Computed values

At the scalar-relativistic r2SCAN level, a single gas-phase pair of neutral Na and Ar atoms (lowest state identified, spin-unrestricted SCF) shows a ⟨S^2⟩ at 0.4 Å separation of 3.75, a ⟨S^2⟩ at 0.45 Å separation of 0.76, a ⟨S^2⟩ at 0.5 Å separation of 1.04, a ⟨S^2⟩ at 0.6 Å separation of 0.76, a ⟨S^2⟩ at 0.7 Å separation of 0.76 and a ⟨S^2⟩ at 0.8 Å separation of 0.75. At the r²SCAN level, vacant O site in amorphous In–Ga–Zn oxide (In:Ga:Zn = 1:3:6) (model 4 (154 atoms/cell), Fermi level at EC, reservoir ½O₂) (remark: a learned potential made the glass; not checked against measurements; corrected for the glass's own relaxation) shows a formation energy of the most stable site plus percolation barrier for migration, charge +2 of 3.53 eV. According to r2SCAN+rVV10, a surface Mo atom (bonded to 10 Mo, and to 2 N and Mo of the adsorbate; 0.2 Å above the adsorbate-free surface's top heavy atom) beside reacted Mo(NtBu)2(NMe2)2 (split into C10H24MoN3 (on Mo) and C2H6N (on Mo)) on Mo(110) (clean surface) (surface coverage 0.65 nm⁻²) (remark: other products may be lower) has a minimum bond distance r_min(Mo–Mo) of 2.72 angstrom, a d_max(Mo–Mo) of 3.26 angstrom, a min. Mo-N bond length (N in adsorbate) of 2.40 angstrom, a d_max(Mo–N) to the adsorbate of 2.45 angstrom and a Mo–Mo bond length to the adsorbate of 2.70 angstrom. According to r2SCAN with semicore states, an O atom (bonded to 1 In, 1 Ga and 2 Zn at 1.86 to 2.33 Å) in low-density amorphous structure of InGaZnO₄ at 5.53 grams per cubic centimetre (no defects, quench #2) (remark: such values missed their lab check; a learned potential made the glass) has a ¹⁷O C_Q of -3.47 MHz. According to ωB97X-D3(BJ), gaseous Mo(NtBu)Me (name: (tert-butylimido)(methyl)molybdenum) has a Hirshfeld atomic charge of Mo of 0.48 e, a Hirshfeld charge of the tert-butylimido group of -0.23 e, a net Hirshfeld charge on the Me ligand of -0.26 e, a Hirshfeld spin population ρ_spin(Mo) of 3.00, a Hirshfeld spin on the t-butylimido ligand of -0.06 and a sum of Hirshfeld atomic spin populations over the methyl ligand of 0.07. According to HSE06 ΔSCF on r2SCAN+rVV10 geometries, a C atom (in CH3Zn; bonded to 3 H and Zn) of reacted ZnMe2 (split into CH3Zn (on O) and CH3 (on Al)) on bare α-Al2O3(0001) (coverage 0.73 per nm²) (remark: not checked against measurements; other products may be lower) has a core-level C 1s binding-energy shift (relative to C bonded to 3 H and Zn in gaseous ZnMe2) of -1.58 eV. At the rev-vdW-DF2 level, SiHF* → SiF* + H* on the Si-terminated C54-TiSi₂(111) surface (remark: the surface itself rearranges) shows a d(Si–H) at the transition state for the bond being cleaved of 1.85 angstrom, a rigid-slab imaginary frequency at the first-order saddle point, given as a positive number of 117 cm-1, a net atomic Bader charges summed over the adsorbate in the transition state of -0.41 e and a zero-point vibrational energy correction to the forward reaction barrier of -0.07 eV. At the r2SCAN molecular dynamics level, one impact of a neutral 5 eV Ar atom on graphite (0001) substrate (projectile launched 60° from the normal, aimed to miss one top-layer carbon atom by 1.38 Å and another by 1.31 Å, 0 K substrate, taken when the projectile feels the strongest force) (remark: one trajectory, not a mean) shows a total force on the impinging particle of 3.1 eV/Å, a projectile–C nearest-neighbor distance of 2.52 angstrom and an instantaneous penetration depth of the projectile from the topmost host atom (negative above it) of -2.29 angstrom. According to GGA-PBEsol, Hg₇Rb₂ in P3̄m1, No. 164 (r2SCAN-relaxed structure) has a ⟨vF⟩ of 7.16 ×10⁵ m/s. According to r2SCAN+rVV10, wurtzite GaN with Ca on 6.25% of the cation sites and compensating vacancies on 2.08% of the N sites (stress-free, single Ga₄₅Ca₃N₄₇ special quasirandom structure, lowest-barrier path found without constraints for polarization reversal in 48 formula units) (remark: not checked against measurements) has a ΔEsw (switching barrier) of 103.3 meV per formula unit. According to HSE06 (relaxed in HSE06), interstitial O in amorphous In-Zn oxide (In:Zn = 1:3) (at a site where it rests at charge 0 as a peroxide ion, with O bonded to Zn at 2.00 Å, Zn at 2.08 Å, Zn at 2.22 Å, and O bonded to Zn at 2.04 Å, In at 2.13 Å, Zn at 2.13 Å) (remark: a learned potential made the glass; not checked against measurements, and a related check on crystals missed; the RPA puts such levels lower in energy; one site in one model) has a (−2/0) defect level below the bottom of the conduction band of 0.59 eV. At the PBEsol ΔSCF on r2SCAN+rVV10 geometries level, a surface Al atom (bonded to 6 Ru and Al, and to F of the adsorbate; 0.2 Å above the adsorbate-free surface's top heavy atom; one of 2 alike) beside intact adsorbed MoF6 on bare RuAl(110) (coverage 1.00 per nm²) (remark: its lab check passed, but had no case like this; partly dissociated, with a bond stretched by over 18%; at best metastable, as a reacted form is lower) shows an Al 2p3/2 binding energy shift relative to the substrate peak of 0.70 eV. According to LAK on r2SCAN geometries, an In atom (neighbours O at 2.06, 2.09, 2.10, 2.14 and 2.22 Å; nearest metal Ga at 3.13 Å; 2.52 Å from the defect) at interstitial H (charge 0; as H on metal; nearest metals Ga at 2.1 Å, Ga at 2.5 Å, In at 2.5 Å, Ga at 2.6 Å and Ga at 3.1 Å) in amorphous In-Ga oxide (In:Ga = 1:2) (remark: a learned potential made the glass; the isotropic part lacks core polarization; this form is never the stable one in HSE06) has a ¹¹⁵In isotropic hyperfine coupling constant of -93.0 MHz, a principal value of A(¹¹⁵In) with the smallest magnitude of -92.0 MHz, a middle eigenvalue of the In-115 hyperfine matrix (ordered by magnitude) of -94.0 MHz and a strongest principal hyperfine coupling to the indium-115 nucleus of -95.0 MHz. At the PBEsol ΔSCF on r2SCAN+rVV10 geometries level, a Si atom (in C5H13O2Si; bonded to 2 O and C, and to O of the surface) of the adsorbed product of the step O-H* + Si(nPr)(OMe)3 → O-Si(nPr)(OMe)2* + MeOH on amorphous SiO2 with 4.1 OH per nm² (coverage 0.69 per nm²) (remark: not checked against measurements; one small patch, and a learned potential made the glass; the surface is metastable, as it has a lower form; the product may have lower forms) shows a core-level Si 2p3/2 binding-energy shift (relative to Si bonded to 3 O and C in gaseous Si(nPr)(OMe)3) of 0.91 eV. According to PBE0-D3(BJ)//ωB97X-D3(BJ), the electron-induced dipolar dissociation of gaseous WF₅(NCO) into F⁻ and WF₄(NCO)⁺ (remark: not checked against measurements) has a thermodynamic threshold energy at 0 K of 9.88 eV. At the harmonic transition-state theory on rev-vdW-DF2 level, the reaction cyclo[C(CH2CH3)CH2CH2CHCH]* → EtCpH* + H* on Rh(111) (EtCpH: 1-ethylcyclopentadiene) (remark: this method missed its lab check on barriers) shows a log10(k1/s⁻¹), forward step, T = 200 °C of 10.0, a log10(k1/s⁻¹), forward step, T = 300 °C of 10.5, a log10(k1/s⁻¹), forward step, T = 400 °C of 10.8 and a log₁₀(k_−1/s⁻¹), reverse step, per site with θ = 1 for each reacting adsorbate, T = 300 °C of 6.3. According to HSE06 on r2SCAN+rVV10 geometries, antipolar orthorhombic (Pbca) HfO2 with Zr on 50% of the cation sites, with the dopants filling adjacent cation planes in turn, normal to the polar phase's c axis (no applied stress or strain, modeled with a Hf₁₆Zr₁₆O₆₄ cell) (remark: not checked against measurements) has a HOMO energy relative to the polar Pca2_1 phase, anion-aligned of -0.12 eV and a conduction band minimum relative to that of the polar Pca21 phase (aligned at the anions) of -0.17 eV. At the HSE level, a Si dangling bond (backed by two O and one Si) with added H near the interface of SiO2 on Si(001) (model 2) (0.9 angstroms inside the SiO₂ (amorphous) from interface 1) (remark: one site in one model; the defect moves or rebonds away from this site; a lower structure may be missing; this method missed its lab check) shows an E(products) − E(reactants) for passivation by atom exchange with molecular H₂, with εF at silicon midgap of -0.28 eV. At the B3LYP-D4/C-PCM level, the second transition state in the aqueous cleavage of the Si-N bond of Si(OH)2F-NHSiH3 (a cluster model of silicon nitride) by HF (3 further explicit waters, etchant at 1 mol/L, associative path; at this point: H transfer) shows a length of the Si–N bond to the leaving group of 1.801 angstrom and an imaginary frequency magnitude of 791 cm-1. At the r2SCAN+rVV10 level, a parallel bilayer of H-WTe2 on H-MoTe2 sliding from AbA BcB to AbA CaC stacking (atomic planes listed from the bottom, A/B/C for anions, layers strained to share one in-plane unit cell) (remark: not checked against measurements) shows a cell parameter a of 3.538 angstrom, a biaxial strain of the H-MoTe2 layer of 0.06 %, a biaxial strain of the H-WTe2 layer of -0.06 %, a change in the electrostatic potential jump, upper minus lower vacuum of 101.3 mV, a switchable 2D polarization (half the absolute change in out-of-plane dipole moment per unit area) of 0.449 pC/m and an areal interlayer binding energy with AbA CaC stacking order of 21.17 meV/Å². At the optB88-vdW//rev-vdW-DF2 level, CH₃C(O)CH₂O* + O* → CH₂C(O)CH₂O* + OH* on Cu(111) (remark: not checked against measurements) shows a reaction energy for separately adsorbed reactants and products of -0.06 eV. At the rev-vdW-DF2 level, SiI₃CH₃ adspecies on the Si termination of NbSi₂(101̄2) (remark: an adsorbed state has a lower form, perhaps behind a barrier) shows a shortest interfacial I–Nb bond, adsorbate I to surface Nb of 3.06 angstrom, a d_C–H of the adsorbed species of 1.10 angstrom, a d_C–Si of the adsorbed species of 1.87 angstrom and a maximum Si-I bond length within the adsorbate of 2.54 angstrom. According to r²SCAN, an O atom (bonded to 3 In; 3.35 Å from the defect) at an O vacancy holding one H (charge -1; as H on metal; the missing O was bonded to 3 In and 1 Ga; nearest metals In at 1.6 Å, In at 1.7 Å, In at 2.5 Å, In at 3.3 Å and In at 3.4 Å) in amorphous In-Ga-Zn-O (In:Ga:Zn = 4:1:1) (remark: such values missed their lab check; a learned potential made the glass; it may ionize in a larger cell; metals trap two of the electrons, and in HSE06 such forms are almost never as stable as charge +1) has a ¹⁷O C_Q of 5.24 MHz and a quadrupole asymmetry parameter η of 0.26. At the r2SCAN on r2SCAN+rVV10 geometries level, a vacuum-separated HfO₂ (010) slab containing 6 cation layers and constructed from the monoclinic structure (space group P21/c) (surface loading of 1 H₂O for every 26 Å² of each face) (remark: the same calculation in r2SCAN+rVV10 missed its lab check) shows a γ_surf (mean of both faces, relative to the crystal and free H2O at 0 K) of 0.7 J m⁻² and an integral adsorption energy per H₂O, starting from the uncovered film (negative for exothermic uptake) of -1.444 eV.